Task: estimate the result of a collision-limit estimate on ωB97M(2)//PBE0-D3(BJ) for the gas-phase reaction Ga(SiCl3)Cl2 → GaCl2 + SiCl3 (remark: not checked against measurements).
Answer: upper-bound log10 k(p→∞) at 400 °C, with k in s⁻¹ -2.8

Q: What does a collision-limit estimate on CCSD(T)//PBE0-D3(BJ) give for the gas-phase reaction InMe2(OtBu) → InMe(OtBu) + Me (remark: not checked against measurements)?
A: The upper-bound log10 k(p→∞) at 400 °C, with k in s⁻¹ is -1.6.

Q: What does a collision-limit estimate on ωB97M-V//PBE0-D3(BJ) give for the gas-phase reaction [Hf(SiH3)4]2 → 2 Hf(SiH3)4 (remark: not checked against measurements)?
A: The upper-bound log10 k(p→∞) at 200 °C, with k in s⁻¹ is -23.4, the upper-bound log10 k(p→∞) at 300 °C, with k in s⁻¹ is -15.0 and the upper-bound log10 k(p→∞) at 400 °C, with k in s⁻¹ is -9.2.

Q: What does a collision-limit estimate on ωB97M-V//PBE0-D3(BJ) give for the gas-phase reaction TaMe5 → TaMe4 + Me (remark: not checked against measurements)?
A: The upper-bound log10 k(p→∞) at 200 °C, with k in s⁻¹ is -6.6, the upper-bound log10 k(p→∞) at 300 °C, with k in s⁻¹ is -2.2 and the upper-bound log10 k(p→∞) at 400 °C, with k in s⁻¹ is 0.9.

Task: estimate the result of a collision-limit estimate on ωB97M-V//PBE0-D3(BJ) for the gas-phase reaction [BMe2(OAc)]2 → 2 BMe2(OAc) (remark: not checked against measurements).
Answer: upper-bound log10 k(p→∞) at 200 °C, with k in s⁻¹ 12.9

Task: estimate the result of a collision-limit estimate on ωB97M(2)//PBE0-D3(BJ) for the gas-phase reaction Cu(C5Me5)2 → Cu(C5Me5) + C5Me5 (remark: not checked against measurements; the functionals disagree widely).
Answer: upper-bound log10 k(p→∞) at 200 °C, with k in s⁻¹ -7.5, upper-bound log10 k(p→∞) at 300 °C, with k in s⁻¹ -2.8 and upper-bound log10 k(p→∞) at 400 °C, with k in s⁻¹ 0.5

Q: What does a collision-limit estimate on r2SCAN-D4//PBE0-D3(BJ) give for the gas-phase reaction W(O)Me4 → W(O)Me3 + Me (remark: not checked against measurements)?
A: The upper-bound log10 k(p→∞) at 200 °C, with k in s⁻¹ is -0.4, the upper-bound log10 k(p→∞) at 300 °C, with k in s⁻¹ is 2.9 and the upper-bound log10 k(p→∞) at 400 °C, with k in s⁻¹ is 5.3.

Task: estimate the result of a collision-limit estimate on CCSD(T)//PBE0-D3(BJ) for the gas-phase reaction Pb(NMe2)4 → Pb(NMe2)3 + NMe2 (remark: not checked against measurements; the program warned about an electronic state).
Answer: upper-bound log10 k(p→∞) at 200 °C, with k in s⁻¹ 9.1, upper-bound log10 k(p→∞) at 300 °C, with k in s⁻¹ 11.2 and upper-bound log10 k(p→∞) at 400 °C, with k in s⁻¹ 12.7

Q: What does a collision-limit estimate on ωB97M(2)//PBE0-D3(BJ) give for the gas-phase reaction LaCp2I → LaCp2 + I (remark: not checked against measurements)?
A: The upper-bound log10 k(p→∞) at 200 °C, with k in s⁻¹ is -27.1, the upper-bound log10 k(p→∞) at 300 °C, with k in s⁻¹ is -19.4 and the upper-bound log10 k(p→∞) at 400 °C, with k in s⁻¹ is -14.0.

Q: What does a collision-limit estimate on PBE0-D3(BJ) give for the gas-phase reaction [AlMe2(OAc)]2 → 2 AlMe2(OAc) (remark: not checked against measurements)?
A: The upper-bound log10 k(p→∞) at 200 °C, with k in s⁻¹ is 5.1, the upper-bound log10 k(p→∞) at 300 °C, with k in s⁻¹ is 7.4 and the upper-bound log10 k(p→∞) at 400 °C, with k in s⁻¹ is 9.1.

Task: estimate the result of a collision-limit estimate on CCSD(T)//PBE0-D3(BJ) for the gas-phase reaction V(SiH3)Cl3 → VCl3 + SiH3 (remark: not checked against measurements; the program warned about an electronic state).
Answer: upper-bound log10 k(p→∞) at 200 °C, with k in s⁻¹ 1.7, upper-bound log10 k(p→∞) at 300 °C, with k in s⁻¹ 4.6 and upper-bound log10 k(p→∞) at 400 °C, with k in s⁻¹ 6.6

Q: What does a collision-limit estimate on CCSD(T)//PBE0-D3(BJ) give for the gas-phase reaction Cu(hfac) → Cu + hfac (hfac: hexafluoroacetylacetonato) (remark: not checked against measurements; the program warned about an electronic state)?
A: The upper-bound log10 k(p→∞) at 200 °C, with k in s⁻¹ is -25.1, the upper-bound log10 k(p→∞) at 300 °C, with k in s⁻¹ is -17.6 and the upper-bound log10 k(p→∞) at 400 °C, with k in s⁻¹ is -12.4.

Q: What does a collision-limit estimate on CCSD(T)//PBE0-D3(BJ) give for the gas-phase reaction Ni(PF3)4 → Ni(PF3)3 + PF3 (remark: not checked against measurements)?
A: The upper-bound log10 k(p→∞) at 200 °C, with k in s⁻¹ is 2.8, the upper-bound log10 k(p→∞) at 300 °C, with k in s⁻¹ is 5.8 and the upper-bound log10 k(p→∞) at 400 °C, with k in s⁻¹ is 8.0.

Task: estimate the result of a collision-limit estimate on r2SCAN-D4//PBE0-D3(BJ) for the gas-phase reaction BMe2(CF3) → BMe2 + CF3 (remark: not checked against measurements).
Answer: upper-bound log10 k(p→∞) at 200 °C, with k in s⁻¹ -25.4, upper-bound log10 k(p→∞) at 300 °C, with k in s⁻¹ -17.6 and upper-bound log10 k(p→∞) at 400 °C, with k in s⁻¹ -12.1

Q: What does a collision-limit estimate on ωB97M-V//PBE0-D3(BJ) give for the gas-phase reaction Ti(SiMe3)(OMe)3 → Ti(OMe)3 + SiMe3 (remark: not checked against measurements)?
A: The upper-bound log10 k(p→∞) at 200 °C, with k in s⁻¹ is -1.4, the upper-bound log10 k(p→∞) at 300 °C, with k in s⁻¹ is 2.3 and the upper-bound log10 k(p→∞) at 400 °C, with k in s⁻¹ is 5.0.

Q: What does a collision-limit estimate on r2SCAN-D4//PBE0-D3(BJ) give for the gas-phase reaction InMe2Et → InMeEt + Me (remark: not checked against measurements)?
A: The upper-bound log10 k(p→∞) at 400 °C, with k in s⁻¹ is -0.9.

Q: What does a collision-limit estimate on ωB97M(2)//PBE0-D3(BJ) give for the gas-phase reaction YCl3(thf) → YCl3 + THF (thf: tetrahydrofuran) (remark: not checked against measurements)?
A: The upper-bound log10 k(p→∞) at 200 °C, with k in s⁻¹ is 0.8.

Q: What does a collision-limit estimate on ωB97M-V//PBE0-D3(BJ) give for the gas-phase reaction Hf(OH)(OMe)3 → Hf(OMe)3 + OH (remark: not checked against measurements)?
A: The upper-bound log10 k(p→∞) at 200 °C, with k in s⁻¹ is -41.8, the upper-bound log10 k(p→∞) at 300 °C, with k in s⁻¹ is -31.4 and the upper-bound log10 k(p→∞) at 400 °C, with k in s⁻¹ is -24.1.

Q: What does a collision-limit estimate on CCSD(T)//PBE0-D3(BJ) give for the gas-phase reaction AlMeCl2(NH2Me) → AlMeCl2 + MeNH2 (remark: not checked against measurements)?
A: The upper-bound log10 k(p→∞) at 200 °C, with k in s⁻¹ is 2.2, the upper-bound log10 k(p→∞) at 300 °C, with k in s⁻¹ is 5.0 and the upper-bound log10 k(p→∞) at 400 °C, with k in s⁻¹ is 7.0.

Task: estimate the result of a collision-limit estimate on ωB97M-V//PBE0-D3(BJ) for the gas-phase reaction HfCpMe3 → HfCpMe2 + Me (remark: not checked against measurements).
Answer: upper-bound log10 k(p→∞) at 200 °C, with k in s⁻¹ -18.5, upper-bound log10 k(p→∞) at 300 °C, with k in s⁻¹ -12.2 and upper-bound log10 k(p→∞) at 400 °C, with k in s⁻¹ -7.7

Q: What does a collision-limit estimate on ωB97M-V//PBE0-D3(BJ) give for the gas-phase reaction Hf(NH2)(OMe)3 → Hf(OMe)3 + NH2 (remark: not checked against measurements)?
A: The upper-bound log10 k(p→∞) at 200 °C, with k in s⁻¹ is -29.3, the upper-bound log10 k(p→∞) at 300 °C, with k in s⁻¹ is -21.0 and the upper-bound log10 k(p→∞) at 400 °C, with k in s⁻¹ is -15.1.

Task: estimate the result of a collision-limit estimate on r2SCAN-D4//PBE0-D3(BJ) for the gas-phase reaction [Mg(OMe)2]2 → 2 Mg(OMe)2 (remark: not checked against measurements).
Answer: upper-bound log10 k(p→∞) at 200 °C, with k in s⁻¹ -13.6, upper-bound log10 k(p→∞) at 300 °C, with k in s⁻¹ -8.3 and upper-bound log10 k(p→∞) at 400 °C, with k in s⁻¹ -4.5

Q: What does a collision-limit estimate on CCSD(T)//PBE0-D3(BJ) give for the gas-phase reaction InMe2(CF3) → InMe(CF3) + Me (remark: not checked against measurements)?
A: The upper-bound log10 k(p→∞) at 200 °C, with k in s⁻¹ is -11.5, the upper-bound log10 k(p→∞) at 300 °C, with k in s⁻¹ is -6.3 and the upper-bound log10 k(p→∞) at 400 °C, with k in s⁻¹ is -2.7.

Q: What does a collision-limit estimate on r2SCAN-D4//PBE0-D3(BJ) give for the gas-phase reaction Ru(CO)4(NCMe) → Ru(CO)4 + MeCN (NCMe: acetonitrile) (remark: not checked against measurements)?
A: The upper-bound log10 k(p→∞) at 200 °C, with k in s⁻¹ is 8.3, the upper-bound log10 k(p→∞) at 300 °C, with k in s⁻¹ is 10.0 and the upper-bound log10 k(p→∞) at 400 °C, with k in s⁻¹ is 11.2.

Task: estimate the result of a collision-limit estimate on ωB97M(2)//PBE0-D3(BJ) for the gas-phase reaction [InMe2F]2 → 2 InMe2F (remark: not checked against measurements).
Answer: upper-bound log10 k(p→∞) at 200 °C, with k in s⁻¹ -2.3 and upper-bound log10 k(p→∞) at 300 °C, with k in s⁻¹ 1.4

Q: What does a collision-limit estimate on CCSD(T)//PBE0-D3(BJ) give for the gas-phase reaction [Sc(SiH3)3]2 → 2 Sc(SiH3)3 (remark: not checked against measurements)?
A: The upper-bound log10 k(p→∞) at 200 °C, with k in s⁻¹ is -18.3, the upper-bound log10 k(p→∞) at 300 °C, with k in s⁻¹ is -11.3 and the upper-bound log10 k(p→∞) at 400 °C, with k in s⁻¹ is -6.5.

Q: What does a collision-limit estimate on ωB97M(2)//PBE0-D3(BJ) give for the gas-phase reaction InMeF2 → InMeF + F (remark: not checked against measurements)?
A: The upper-bound log10 k(p→∞) at 200 °C, with k in s⁻¹ is -34.1, the upper-bound log10 k(p→∞) at 300 °C, with k in s⁻¹ is -25.1 and the upper-bound log10 k(p→∞) at 400 °C, with k in s⁻¹ is -18.8.

Task: estimate the result of a collision-limit estimate on ωB97M(2)//PBE0-D3(BJ) for the gas-phase reaction WCl5(NH3) → WCl5 + NH3 (remark: not checked against measurements; spin-orbit coupling is treated only roughly).
Answer: upper-bound log10 k(p→∞) at 200 °C, with k in s⁻¹ 4.6, upper-bound log10 k(p→∞) at 300 °C, with k in s⁻¹ 6.9 and upper-bound log10 k(p→∞) at 400 °C, with k in s⁻¹ 8.4

Task: estimate the result of a collision-limit estimate on ωB97M(2)//PBE0-D3(BJ) for the gas-phase reaction Hf(NMe2)(OMe)3 → Hf(OMe)3 + NMe2 (remark: not checked against measurements).
Answer: upper-bound log10 k(p→∞) at 200 °C, with k in s⁻¹ -22.1, upper-bound log10 k(p→∞) at 300 °C, with k in s⁻¹ -14.9 and upper-bound log10 k(p→∞) at 400 °C, with k in s⁻¹ -9.8

Task: estimate the result of a collision-limit estimate on PBE0-D3(BJ) for the gas-phase reaction MoCl5(NCMe) → MoCl5 + MeCN (NCMe: acetonitrile) (remark: not checked against measurements).
Answer: upper-bound log10 k(p→∞) at 200 °C, with k in s⁻¹ 10.5, upper-bound log10 k(p→∞) at 300 °C, with k in s⁻¹ 11.7 and upper-bound log10 k(p→∞) at 400 °C, with k in s⁻¹ 12.5

Task: estimate the result of a collision-limit estimate on PBE0-D3(BJ) for the gas-phase reaction GaMe2(CF3) → GaMe2 + CF3 (remark: not checked against measurements).
Answer: upper-bound log10 k(p→∞) at 200 °C, with k in s⁻¹ -14.8, upper-bound log10 k(p→∞) at 300 °C, with k in s⁻¹ -9.0 and upper-bound log10 k(p→∞) at 400 °C, with k in s⁻¹ -4.9

Q: What does a collision-limit estimate on PBE0-D3(BJ) give for the gas-phase reaction La(OAc)3 → La(OAc)2 + OAc (remark: not checked against measurements)?
A: The upper-bound log10 k(p→∞) at 200 °C, with k in s⁻¹ is -41.9, the upper-bound log10 k(p→∞) at 300 °C, with k in s⁻¹ is -31.2 and the upper-bound log10 k(p→∞) at 400 °C, with k in s⁻¹ is -23.6.